First-principles data

## Sr$_3$Au$_4$ (R$\bar{3}$)
r²SCAN results
bulk resistivity times mean free path along the axis where the product is largest: 28.5 ×10⁻¹⁶ Ω m²

## YCuZn$_{11}$ (C2/m)
r²SCAN results
bulk resistivity times mean free path along the axis where the product is largest: 16.7 ×10⁻¹⁶ Ω m²

## Ti10NiSb5 (I422)
r²SCAN results
bulk resistivity times mean free path along the axis where the product is largest: 46.3 ×10⁻¹⁶ Ω m²

## CrIrAl$_5$ (P4/mmm)
r²SCAN results
bulk resistivity times mean free path along the axis where the product is largest: 22.3 ×10⁻¹⁶ Ω m²
spin polarization of the current: 11 %